triclinic Ge$_2$SnSiO$_8$ in P1, #1 by revPBE+D3(BJ) (remark: doubtful: it includes the strain energy of another functional's geometry) -> ΔH$_{mix}$ relative to GeSiO$_4$ (C2) and GeSnO$_4$ (C2) -2.794 meV per atom